First-principles data

crystal & system & method & remark & ground-state partial charge on Ta from Bader analysis [e] & Ta Bader charge (core-hole state, incl. hole charge) [e] \\
\hline
clean Ta(110) surface & surface Ta atom (bonded to H and 10 Ta, and to C and Si of the adsorbate; 0.2 Å above the adsorbate-free surface's top heavy atom) beside reacted SiHMe3 (split into C3H9Si (on Ta) and H (on Ta)), coverage 0.81 per nm² & r2SCAN on r2SCAN+rVV10 geometries & other products may be lower & 0.17 & -0.55 \\
distorted form of the adsorbate-free c-TaN(100) surface & surface Ta atom (bonded to 5 N, and to Sn of the adsorbate; 0.6 Å below the adsorbate-free surface's top heavy atom) beside reacted SnCl4 (split into Cl2Sn (on Ta) and 2 × Cl (on Ta)), coverage 0.65 per nm² & r2SCAN on r2SCAN+rVV10 geometries & the thin slab distorts; the surface is metastable, as it has a lower form; other products may be lower & 1.66 & 1.12 \\